Calculated properties

When one NO molecule in amorphous-phase SiO₂ (static geometry at the minimum-energy site of one simulation cell, centre 3.02 Å from the closest atom of the guest-free glass, closest contact N···O = 2.86 Å) is calculated with r2SCAN+rVV10 (remark: a learned potential made the glass; the search can miss sites where the gas takes an electron or reacts), the harmonic wavenumber of the guest with the glass held still (highest mode) is 1970 cm-1, the harmonic wavenumber of the guest with the glass held still (2nd highest mode) is 160 cm-1, the harmonic wavenumber of the guest with the glass held still (3rd highest mode) is 110 cm-1, the harmonic wavenumber of the guest with the glass held still (4th highest mode) is 90 cm-1, the harmonic wavenumber of the guest with the glass held still (5th highest mode) is 60 cm-1 and the harmonic wavenumber of the guest with the glass held still (6th highest mode) is 50 cm-1.